DFT results

Formula & System & Theory & Remark & +2/+1 trap level above the Al$_{0.25}$Ga$_{0.75}$As valence band edge [eV] & Depth of the (+2/+1) level below the Al$_{0.25}$Ga$_{0.75}$As conduction band minimum [eV] \\
\hline
As vacancy near the pseudomorphic Al$_{0.25}$Ga$_{0.75}$As/GaAs(001) interface & 3.5 Å into the GaAs from interface 1, site bonded to 4 Ga & DFT-HSE06 & one site in one model; one charge is only metastable; this method missed its lab check & -0.09 & 1.67 \\